Computed values

Ca5Au4 in P2_1/c
functional: r2SCAN
B0: 46 GPa

HfRh6Si4 in P-6m2
functional: r2SCAN
B0: 238 GPa

ThNCl in P4/nmm
functional: r2SCAN
B0: 89 GPa

La2NbRh4As3 in P-4m2
functional: r2SCAN
B0: 148 GPa

Mg4InGa in C2/m
functional: r2SCAN
B0: 47 GPa

CrZrSe4 in P2/m
functional: r²SCAN+rVV10
B0: 40 GPa

PdSn5 in I4/mcm
functional: r2SCAN
B0: 56 GPa

BaCa3Te4 in P6_3/mmc
functional: r²SCAN+rVV10
B0: 39 GPa

HfAgZn in P4/nmm
functional: r2SCAN
B0: 112 GPa

Fe3TiSn2(PO4)6 in R3
functional: r²SCAN+U
B0: 62 GPa

kuksite (Pb3Zn3(TeO6)(PO4)2)
functional: r2SCAN
B0: 86 GPa

Y3CuSe2 in C2/m
functional: r2SCAN
B0: 73 GPa